First-principles data

According to r2SCAN, Sr5Pt2In (space group I4/mcm) has a d_NN(Pt–Pt) of 2.84 angstrom, a Sr–Pt nearest-neighbor distance of 3.19 angstrom and a Sr–In nearest-neighbor distance of 3.56 angstrom. At the r2SCAN level, Zr2Ta2C3 (space group C2/m) shows a Ta–C nearest-neighbor distance of 2.16 angstrom and a Zr–C nearest-neighbor distance of 2.30 angstrom. According to r2SCAN, Mg5P8 (space group C2/m) has a d_NN(P–P) of 2.13 angstrom and a Mg–P nearest-neighbor distance of 2.69 angstrom. According to r2SCAN+U, Fr2KNiF6 (space group I4/mmm) has a Ni–F nearest-neighbor distance of 1.83 angstrom, a K–F nearest-neighbor distance of 2.60 angstrom and a Fr–F nearest-neighbor distance of 3.17 angstrom. At the r2SCAN level, LaPd2SiH (space group Cmcm) shows a Pd–H nearest-neighbor distance of 1.89 angstrom, a Pd–Si nearest-neighbor distance of 2.52 angstrom and a La–H nearest-neighbor distance of 2.77 angstrom. At the r2SCAN+rVV10 level, CsRbMoS4 (space group P2_1/m) shows a Mo–S nearest-neighbor distance of 2.18 angstrom, a Rb–S nearest-neighbor distance of 3.29 angstrom and a Cs–S nearest-neighbor distance of 3.57 angstrom. According to r2SCAN+rVV10, C3H7MgNO7 (space group P2_12_12_1) has a H–O nearest-neighbor distance of 1.00 angstrom, a N–H nearest-neighbor distance of 1.04 angstrom, a H–C nearest-neighbor distance of 1.10 angstrom, a C–O nearest-neighbor distance of 1.25 angstrom and a Mg–O nearest-neighbor distance of 2.04 angstrom. According to r2SCAN+rVV10, Li4SmTm3Te8 (space group R-3m) has a Li–Te nearest-neighbor distance of 2.98 angstrom, a Tm–Te nearest-neighbor distance of 3.04 angstrom and a Sm–Te nearest-neighbor distance of 3.10 angstrom. At the r2SCAN level, Mg5Pd4Cu (space group P4/mmm) shows a Mg–Cu nearest-neighbor distance of 2.72 angstrom and a Mg–Pd nearest-neighbor distance of 2.73 angstrom. According to r2SCAN, MgRhAu (space group Cmcm) has a Mg–Rh nearest-neighbor distance of 2.67 angstrom and a Mg–Au nearest-neighbor distance of 2.81 angstrom. According to r2SCAN, AgRh2F11 (space group I4/mcm) has a Rh–F nearest-neighbor distance of 1.82 angstrom and an Ag–F nearest-neighbor distance of 2.47 angstrom. At the r2SCAN+rVV10 level, SrCa3N (space group P2_1/c) shows a Ca–N nearest-neighbor distance of 2.37 angstrom and a Sr–Ca nearest-neighbor distance of 3.87 angstrom. At the r2SCAN level, Zr3Ir2PdAl3 (space group P-62m) shows a Pd–Al nearest-neighbor distance of 2.56 angstrom, an Ir–Al nearest-neighbor distance of 2.71 angstrom and a Zr–Ir nearest-neighbor distance of 2.79 angstrom. According to r2SCAN, Sc3Pt4 (space group R-3) has a Sc–Pt nearest-neighbor distance of 2.73 angstrom and a d_NN(Pt–Pt) of 2.77 angstrom. At the r2SCAN+rVV10 level, C18H11BF5NO (space group P-1) shows a C–H nearest-neighbor distance of 1.08 angstrom, a C–O nearest-neighbor distance of 1.32 angstrom, a C–F nearest-neighbor distance of 1.34 angstrom, a C–N nearest-neighbor distance of 1.35 angstrom, a d_NN(C–C) of 1.36 angstrom and a B–F nearest-neighbor distance of 1.39 angstrom. According to r2SCAN+rVV10, Y6Sn2BiTe3 (space group C2/m) has an Y–Sn nearest-neighbor distance of 3.01 angstrom, an Y–Bi nearest-neighbor distance of 3.09 angstrom and an Y–Te nearest-neighbor distance of 3.12 angstrom. According to r2SCAN, CaScZn4 (space group F-43m) has a d_NN(Zn–Zn) of 2.65 angstrom, a Sc–Zn nearest-neighbor distance of 3.12 angstrom and a Ca–Zn nearest-neighbor distance of 3.13 angstrom. According to r2SCAN, Mn3InSb5 (space group P6/mmm) has a d_NN(Mn–Mn) of 2.73 angstrom, a Mn–Sb nearest-neighbor distance of 2.73 angstrom and an In–Sb nearest-neighbor distance of 3.73 angstrom. At the r2SCAN level, Mn2Au6In (space group C2/m) shows a Mn–Au nearest-neighbor distance of 2.79 angstrom and an Au–In nearest-neighbor distance of 2.81 angstrom. At the r2SCAN+U level, YVO3 (space group Imma) shows a V–O nearest-neighbor distance of 1.97 angstrom and an Y–O nearest-neighbor distance of 2.19 angstrom. At the r2SCAN level, Ag6ZnAl2 (space group C2/c) shows an Ag–Zn nearest-neighbor distance of 2.66 angstrom and an Ag–Al nearest-neighbor distance of 2.70 angstrom. According to r2SCAN+rVV10, RbHoSe2 (space group R-3m) has a Ho–Se nearest-neighbor distance of 2.86 angstrom and a Rb–Se nearest-neighbor distance of 3.40 angstrom. At the r2SCAN level, NaCuPtO4 (space group Imma) shows a Cu–O nearest-neighbor distance of 2.01 angstrom, a Pt–O nearest-neighbor distance of 2.02 angstrom and a Na–O nearest-neighbor distance of 2.17 angstrom. At the r2SCAN level, Ni2IrSi (space group P4/mmm) shows an Ir–Si nearest-neighbor distance of 2.50 angstrom and a d_NN(Ni–Ni) of 2.50 angstrom.